Simulation summary

Calculations on the elementary step NH$_{3}$* → NH$_{2}$* + H* on (CH$_{3}$)$_{3}$CN-covered Mo(110) with 2.9 preadsorbed (CH$_{3}$)$_{3}$CN per nm² (1.75 nm² surface supercell) with rev-vdW-DF2 (remark: this method missed its lab check on clean surfaces' barriers; the clean surface's cell may differ in width) yield a change in transition-state energy from the clean surface, with both energies relative to the gas of 0.20 eV. Calculations on the reaction Ni(acac)2* → Ni(CH3C(O)CC(CH3)O)(acac)* + H* on Al/Ni-terminated NiAl(110) precovered with 1.2 acac per nm² (1.64 nm² cell, acac: acetylacetonate) with RPBE//rev-vdW-DF2 yield a change in transition-state energy from the clean surface, with both energies relative to the gas of 0.27 eV. With optB88-vdW//rev-vdW-DF2, we obtain for the reaction H2* → 2 H* on Ir(111) precovered with 2.5 (MeCp) per nm² (1.61 nm² surface supercell) (remark: the same calculation in rev-vdW-DF2 missed its lab check on clean surfaces' barriers; the saddle is mainly another motion than the bond's breaking; the clean surface's cell may differ in width; the clean surface's value is doubtful) a change in transition-state energy from the clean surface, with both energies relative to the gas of 0.31 eV. With rev-vdW-DF2, we obtain for the reaction Al(acac)* → Al* + acac* on Al-terminated θ-CuAl2(001) precovered with 10.9 O per nm² (1.46 nm² cell, acac: acetylacetonate) (remark: this method missed its lab check on clean surfaces' barriers; the layer has a lower arrangement that the search missed; the saddle has no imaginary mode on a rigid slab; the surface itself rearranges; counts from the reactant's rearranged layer; the top may be too high, as its layer is in a higher form than the reactant's; may include a further rebuilding of the surface; the barrier may be too low, as DFT didn't follow the whole path) a change in transition-state energy from the clean surface, with both energies relative to the gas of 0.80 eV. Calculations on the reaction Rh(cod)(Cp)* → Rh(cyclo[CH2CH2CHCHCH2CHCHCH])(Cp)* + H* on Rh(111) precovered with 1.3 (Cp) per nm² (1.57 nm² cell, cod: 1,5-cyclooctadiene) with RPBE//rev-vdW-DF2 yield a change in transition-state energy from the clean surface, with both energies relative to the gas of 0.35 eV. With RPBE//rev-vdW-DF2, we obtain for the reaction Ru(chd)(CO)3* + O* → Ru(CO)3* + cyclo[CH(O)CH2CH2CHCHCH]* on Ru(0001) precovered with 7.5 O per nm² (1.59 nm² cell, chd: 1,3-cyclohexadiene) (remark: the barrier may be too high, as the path starts above the reactants' lowest state; only an estimate, as no saddle converged; the clean surface's cell may differ in width; the clean surface's value is doubtful) a change in transition-state energy from the clean surface, with both energies relative to the gas of 2.58 eV.